Simulation summary

compound  space group  system  method  theoretical band gap Eg [eV]
Sr2As  I4/mmm  (100) surface, 9.5 Å film  HSE06  0.00
Ti2PSe2  R-3m, #166  2D sheet, 2 layers thick  LDA (VWN)  0.00